Crystal, System, Functional, Effective coordination number of Cl, Mean bond length of Cl [Å]
tetragonal (P42/nmc) ZrO2 with Y on 6.25% of the cation sites and Cl on 3.12% of the anion sites, "stress-free, one quasi-random Zr30Y2O62Cl2 cell", r2SCAN+rVV10, 3.9, 2.633